Computed values

Formula  System  Theory  Remark  Result
amorphous In-Ga-O with In:Ga = 3:1  O atom (bonded to 3 In and 1 Ga; 2.65 Å from the defect) at an O vacancy (charge 0; the missing O was bonded to 3 In and 1 Ga; nearest metals Ga at 1.6 Å, In at 1.9 Å, In at 2.4 Å, In at 2.5 Å and In at 3.7 Å)  DFT (r2SCAN)  not checked against measurements; a learned potential made the glass; with the core hole its sign may differ  O 1s binding energy shift in the initial-state approximation, relative to the O mean in the pristine film 0.86 eV; change in the atom's initial-state O 1s binding energy on introducing the defect 0.03 eV
rocksalt MgO  aluminum atom occupying a magnesium lattice site (Al_Mg), charge +1, atom: O with 1 Al at 1.97 Å and 5 Mg at 2.11 to 2.26 Å, 2.0 Å from the defect  r2SCAN ΔSCF  such values missed their lab check  change in oxygen 1s binding energy from its perfect-crystal value 0.76 eV; initial-state component of the oxygen 1s XPS chemical shift, referenced to the defect-free host 0.80 eV; final-state relaxation contribution to the O 1s BE shift from the perfect-lattice value -0.04 eV